DFT results

| compound | system | method | remark | segregation energy at the most stable site, relative to a substitutional site in bulk Mo (negative = favorable segregation) [eV] |
|---|---|---|---|---|
| Ni impurity at the Σ9 (221)[1$\bar{1}$0] symmetric tilt grain boundary in body-centered cubic Mo | 1 solute atom per 0.89 nm² | RPBE | the same calculation in r2SCAN missed its lab check | -1.75 |